Within DFT (PBEsol), Hg4S3Se (I4/mmm) is found to have a compression modulus of 79 GPa. Sn3As2Se6 (#147) was studied in r2SCAN meta-GGA, where its compression modulus equals 31 GPa. Within HSE06 hybrid DFT, V2TaZrGe2 (#99) is found to have a compression modulus of 187 GPa. Sn2LaBaGe2 (#164) was studied in PET-OMat-S (machine-learned potential), where its compression modulus equals 42 GPa. Within DFT (PBEsol), GaMoZrHf (#99) is found to have a compression modulus of 141 GPa. PbInScI6 (#149) was studied in DFT-LDA, where its compression modulus equals 20 GPa. ordered HgSe0.25Te0.75 (#121) was studied in DFT (PBEsol), where its compression modulus equals 44 GPa. Within DFT (PBEsol), Al2MoTi (#44) is found to have a compression modulus of 147 GPa. Within SevenNet-0 (machine-learned potential), CdAu2GeS3Se (#8) is found to have a compression modulus of 20 GPa. Within HSE12s, NbMn4Pb (F-43m) is found to have a compression modulus of 60 GPa. CuAg2Fe (#123) was studied in DFT (PBEsol), where its compression modulus equals 141 GPa. Within PET-OMat-S (machine-learned potential), AgCuMgSiSe4 (#82) is found to have a compression modulus of 55 GPa. Within HSE06 hybrid DFT, BaMgPd2 (R-3m) is found to have a compression modulus of 41 GPa. Within HSE06 hybrid DFT, In2Au2Ba (#139) is found to have a compression modulus of 54 GPa. Within r2SCAN meta-GGA, WInN3 (#11) (remark: doubtful: the cell may not be fully relaxed) is found to have a compression modulus of 88 GPa. Within PET-OMat-S (machine-learned potential), Rh6TaHf (#123) is found to have a compression modulus of 239 GPa. SnLaSbS6 (#149) was studied in MACE-MPA-0 (machine-learned potential), where its compression modulus equals 54 GPa. Within SevenNet-0 (machine-learned potential), NaLiPdF6 (P312) is found to have a compression modulus of 32 GPa. Within DFT (PBEsol), Mo2VNb (#123) is found to have a compression modulus of 235 GPa. Within SevenNet-l3i5 (machine-learned potential), BaGeF (#166) is found to have a compression modulus of 46 GPa. Within MACE-MPA-0 (machine-learned potential), YTiN (P4/nmm) is found to have a compression modulus of 137 GPa. Within r2SCAN meta-GGA, PbSi7 (#146) is found to have a compression modulus of 76 GPa. AlGaPd2Zn4 (#187) was studied in SevenNet-l3i5 (machine-learned potential), where its compression modulus equals 113 GPa. Within DFT (PBEsol), HfTi2C3 (P3m1) is found to have a compression modulus of 168 GPa.